Simulation summary

| compound | space group | case | method | remark | result |
|---|---|---|---|---|---|
| pristine (0001) facet of α-phase Al2O3 | - | F atom (in F3S; bonded to S; F-S 1.56 Å; one of 2 alike) of reacted SF4 (split into F3S (on O) and F (on Al)), adsorption density 0.73 nm⁻² | r²SCAN on r²SCAN+rVV10 geometries | other products may be lower | Bader charge of F (ground state) -0.67 e; range of the initial-state F 1s shifts over the like atoms (highest less lowest) 0.10 eV |
| CF2C(OH)CHC(CF3)OH adsorbed on Al/Cu-terminated η2-CuAl(001) (axes b < c < a) | - | - | rev-vdW-DF2 | this method missed its lab check | adsorption energy (negative if bound) -2.34 eV; formation energy (against H2O(g), CH4(g), HF(g) and H2(g)) 7.77 eV |
| reaction Rh(C2H4)2(Cp)* → Rh(cyclo[CCHCHCHCH])(C2H4)2* + H* on Rh(211) precovered with 11.2 H per nm² | - | supercell area of 1.78 nm² | harmonic transition-state theory on rev-vdW-DF2 | this method missed its lab check on clean surfaces' barriers; may be too fast, as any rise to the separated fragments isn't counted | log10 of the reaction probability per collision from the gas (300 °C, if the layer doesn't block it) 0.0 |
| a-In-Zn-O (cation ratio In:Zn = 2:1) | - | O atom (bonded to 2 In and 2 Zn at 1.89 to 2.48 Å), quenched sample no. 3, free of defects | r²SCAN with semicore states | such values missed their lab check; a learned potential made the glass | quadrupole coupling C_Q of ¹⁷O 1.77 MHz |
| beta-Ga2O3 | C2/m, monoclinic | Ga_i–In_Ga, ground-state configuration in each charge state | HSE06 | not checked against measurements | lowest principal value of the elastic dipole (positive if it expands the crystal) (charge +1, Fermi level at the valence band top) 29.2 eV; middle principal value of the elastic dipole (positive if it expands the crystal) (charge +1, Fermi level at the valence band top) 32.3 eV; highest principal value of the elastic dipole (positive if it expands the crystal) (charge +1, Fermi level at the valence band top) 38.4 eV |
| the second transition state in the aqueous cleavage of the Si-O bond of Si(OH)2F-OSi(OH)3 (a cluster model of SiO2) by H3PO4 | - | 4 further explicit waters, etchant at 1 mol/L, associative path; at this point: H transfer | ωB97M-V/SMD//B3LYP-D4 | - | Si-O Wiberg bond order (bond to the leaving group) 0.41; intrinsic atomic orbital charge on the central Si 1.93 e; intrinsic atomic orbital charge on the leaving O -0.92 e |
| α-cristobalite SiO2(101) with a single-silanol density of 4.9 nm⁻² | - | band of the Hf-Cl stretch of Cl bonded to Hf (the higher in wavenumber of 2 such; one mode per cell) at the reacting site after the step O-HfCl3* + MeOH → O-HfCl2(OMe)* + HCl (earlier: HfCl4 binds at O-H and loses Cl as HCl), 1.6 nm² surface cell | PBEsol | the product may have lower forms | mean length of the stretching bonds 2.334 Å |
| Si–O bond cleavage in the silicon oxynitride cluster model Si(NHSiH3)(OSiH3)(OH)-OSiH3 by HF in aqueous solution | - | 3 additional explicit water molecules, 1 M etchant, associative mechanism | ωB97M-V/SMD//B3LYP-D4 | this method missed its lab check | Gibbs energy of the reactant complex relative to the separated reactants (25 °C) 20.2 kJ/mol |
| the sublimation 1/4 Cu4(O2CCF3)4(s) → CuC2F3O2(g) | - | molecular crystal, space group P21/c, 4 formula units per primitive cell, an ordered model of a disordered crystal | PBE0-D4//rev-vdW-DF2 | the same calculation in rev-vdW-DF2 missed its lab check on differences between like compounds | static sublimation energy (no vibrations) 243.6 kJ/mol; sublimation enthalpy at 298 K (estimated as the static energy minus 2RT) 238.6 kJ/mol |
| Br-doped ZnO (P63mc, 1.39% of O sites substituted, 5.9×10²⁰ cm⁻³) | - | periodic neutral impurities, r2SCAN lattice of the undoped host, spin-orbit coupling neglected | r²SCAN | the same calculation in HSE06 missed its lab check | optical effective mass along c (undoped host with as many electrons in rigid bands) 0.385 m_e; optical effective mass perpendicular to c (undoped host with as many electrons in rigid bands) 0.401 m_e |
| monoclinic HfO2 | P2_1/c, monoclinic | Li_i–Ca_Hf, charge 0, spin 1/2, about C1 symmetry, nucleus: Li with 4 O at 1.88 to 1.99 Å, 1 Ca at 2.34 Å and 1 Hf at 2.61 Å, part of the defect, 3.93 Å from the atom with the most spin | HSE06 | this charge is never the stable one | principal ⁷Li hyperfine value (smallest in size) -0.45 MHz; principal ⁷Li hyperfine value (middle in size) -0.53 MHz; principal ⁷Li hyperfine value (largest in size) 0.61 MHz |
| cubic SZn | - | Ti_Zn, N↑ − N↓ equivalent to 1 μB at q = +1 and 2 μB at q = 0 | HISS | - | mass-weighted displacement ΔQ between the charge states (+1/0) 1.73 amu^½ Å; largest displacement of an atom between the charge states (+1/0) 0.09 Å |